DFT results

We ran BEEF-vdW on Sr2AgGa (space group Amm2, no. 38) (remark: doubtful: it relaxed to a cell whose proportions differ from the given one's by over 8%) and found that its average volume per atom is 32.8 Å³ per atom. We ran r²SCAN on BaCaCu2P2 (space group P-3m1) and found that its formation enthalpy is -0.94 eV atom⁻¹. We ran r²SCAN on PtPbBiO6 (space group P312, no. 149) (+2.4% biaxial strain parallel to (0001)) and found that its relative change in the (0001) interplanar spacing is -3.550 %. When Sc2HfZn (space group P4/mmm, no. 123) is calculated with GGA-PBEsol, the wavenumber of the lowest-lying optical phonon at the Brillouin zone centre (negative if imaginary) is 108.7 cm^-1. When Be3Hg2ZnS6 (space group P3m1, no. 156) (-3.6% (0001) biaxial strain, out-of-plane dimension fixed) is calculated with r²SCAN, the mean NN distance is 2.175 Å, the minimum distance from Hg to its nearest neighbors is 2.398 Å and the distance from mercury to the furthest atom in its first coordination sphere is 2.501 Å. We ran GGA-PBEsol on MgLaCu2Ge2 (space group P-3m1, no. 164) (same cell size and shape as MgLaPd2Ge2) and found that its electron-phonon resistivity at 300 K is 26.6 micro-ohm cm. When Hf4AlP (space group I422, no. 97) is calculated with WC, the average volume per atom is 18.5 Å³ per atom. We ran HSE on BaSrSeSO8 (space group P3m1, no. 156) (+1% (10-10) biaxial strain, out-of-plane dimension fixed) and found that its calculated bandgap energy is 6.13 eV. We ran GFN1-xTB (tight binding) on AlGa3P4 (space group P3m1, no. 156) and found that its average volume per atom is 22.2 Å³ per atom. We ran GGA-PBEsol on Tl3NbSe4 (space group I-43m, no. 217) and found that its static dielectric constant ε_0 is 20.9. When Rb2CaThO4 (space group P2/m, no. 10) is calculated with r2SCAN+D4+SOC, the calculated direct band gap is 3.625 eV. We ran r²SCAN on HgMg3Te2Se2 (space group Cmm2, no. 35) and found that its maximum phonon frequency at Γ (simulation cell) is 286.9 cm^-1 and its enthalpy of mixing ΔH_mix from the P-43m end members HgMg3Se4 and HgMg3Te4 is 15.53 meV/atom.